TiN, +1% [001] uniaxial strain | r2SCAN+D3(BJ)-ATM (remark: without LO-TO splitting) | highest zone-center phonon: 533 cm-1
PbSrF4 [R-3m], on the lattice of BaSrF4 | PBEsol (remark: without LO-TO splitting) | highest zone-center phonon: 280 cm-1